Computed values

Task: estimate the PBE0-D3(BJ)//ωB97X-D3(BJ) result for gaseous CF2ICF2I (name: tetrafluoro-1,2-diiodoethane).
Answer: vertical ionization energy 9.62 eV

Q: What does B2GP-PLYP-D3(BJ)//ωB97X-D3(BJ) give for the dissociation of RuBr₂(CO)₄ into RuBr(CO)₄ and Br in the gas phase (remark: not checked against measurements)?
A: The bond dissociation energy at 0 K is 2.66 eV.

Task: estimate the r²SCAN result for an O atom (bonded to 1 In, 1 Ga and 1 Zn; 2.91 Å from the defect) at interstitial H (charge -1; as H on metal; nearest metals Zn at 1.6 Å, Zn at 1.7 Å, Zn at 2.9 Å, Zn at 3.1 Å and In at 3.3 Å) in amorphous InGaZnO₄ with a low mass density of 5.53 g cm⁻³ (remark: not checked against measurements; a learned potential made the glass; usually not the lowest form at this charge; without the cell's charged background, about 0.2 eV higher per unit of positive charge; with the core hole its sign may differ).
Answer: initial-state O 1s binding-energy shift (relative to its element's mean in the defect-free film) -0.78 eV and initial-state O 1s binding-energy shift (relative to the same atom without the defect) -0.24 eV

Q: What does r2SCAN+rVV10 give for barium-doped HfO₂ in the polar Pca2_1 phase, Ba on 3.12% of cation sites with compensating V_O on 1.56% of O sites (film orientation (001), 0% biaxial strain, Hf₃₁BaO₆₃ simulation cell, one quasi-random structure)?
A: The mean Bader charge of Ba is 1.53 e, the mean Bader charge of Hf is 2.73 e and the mean Bader charge of O is -1.37 e.

Q: What does PBEsol on HSE06 geometries give for In on Hf's site next to a vacancy of O in monoclinic HfO2 (P21/c) (charge 0, spin 1/2, on the O site with 3 Hf at a mean 2.08 Å, about C1 symmetry, nucleus: In with 5 O at 2.12 to 2.32 Å, part of the defect and with the most spin) (remark: this charge is never the stable one; the isotropic part lacks core polarization)?
A: The isotropic ¹¹⁵In hyperfine coupling a is 3117 MHz and the axial ¹¹⁵In hyperfine coupling b (A∥ = a + 2b) is 62.6 MHz.

Task: estimate the HSE06-D3//r2SCAN+rVV10 result for BCl₃ on the 2×1 reconstructed Si(100) surface terminated by one F per dimer atom (molecular adsorption, coverage 0.85 nm⁻²) (remark: not checked against measurements; at best metastable, as a reacted form is lower in r2SCAN+rVV10).
Answer: adsorption energy (negative if bound) -0.29 eV

Task: estimate the scalar-relativistic r2SCAN result for an isolated pair of neutral Li and Tc atoms (lowest electronic state found).
Answer: highest occupied orbital energy (1.4 Å apart) -3.69 eV, highest occupied orbital energy (1.5 Å apart) -3.95 eV, highest occupied orbital energy (1.6 Å apart) -3.71 eV, highest occupied orbital energy (1.8 Å apart) -3.86 eV, highest occupied orbital energy (2 Å apart) -3.72 eV and highest occupied orbital energy (2.2 Å apart) -3.30 eV

Q: What does r2SCAN ΔSCF give for an In atom (neighbours O at 2.09, 2.11, 2.13 and 2.58 Å; H at 1.88 Å; nearest metal In at 3.37 Å; 1.88 Å from the defect) at an O vacancy holding one H (charge +1; as H on metal; the missing O was bonded to 3 In; nearest metals In at 2.0 Å, In at 2.1 Å, In at 2.8 Å, In at 3.3 Å and In at 3.7 Å) in amorphous indium zinc oxide with an atomic In:Zn ratio of 2:1 (remark: not checked against measurements; a learned potential made the glass; without the cell's charged background, about 0.2 eV higher per unit of positive charge)?
A: The core-level In 3d binding-energy shift (relative to its element's mean in the defect-free film) is 0.51 eV.

Q: What does RPBE//rev-vdW-DF2 give for the reaction BF* → B* + F* on Mo(111) (remark: not checked against measurements)?
A: The reaction energy (each species adsorbed separately) is -0.26 eV.

Q: What does r2SCAN + T-matrix and Boltzmann transport give for a Cu atom occupying a C lattice site in 4H-carborundum (P6₃mc, no. 186) (neutral defects on carbon k sites in 4H, 3 unpaired spins each, orientationally averaged) (remark: this method missed its lab check; leaves out scattering by the defect's spin or reorientation)?
A: The threshold defect concentration (lowering the lattice thermal conductivity at 300 K by 10%) is 1.6e+18 cm⁻³ and the threshold defect concentration (lowering the lattice thermal conductivity at 300 K by 50%) is 5.2e+19 cm⁻³.

Task: estimate the RPBE on rescaled rev-vdW-DF2 geometries result for I substituting for one Si atom at a depth of 3.8 Å in Co/Si-terminated CoSi₂(110) (remark: the same calculation in rev-vdW-DF2 missed its lab check on pure metals).
Answer: substitution energy (I taken from gaseous HI minus ½ H2, Si returned to solid Si) 4.02 eV

Q: What does r2SCAN + Landauer transport give for the fcc Cu(111) / 7 atomic planes of Ta-terminated rock-salt TaN(111) / 3 atomic planes of bcc Ta(110) / fcc Cu(111) junction (listed from the bottom up, matched at 19:13:14:19 surface cells, strained by up to 3.9%, each crystal's close-packed rows turned from the last one's by 10° then 16° then 7°, the two leads aligned) (remark: this method missed its lab check on sharp joins of pure metals; an idealized interface)?
A: The specific resistance is 3.34 fΩ m², the mean electron reflection probability is 78.8 % and the Landauer conductance per area is 0.2359 ×10¹⁵ S/m².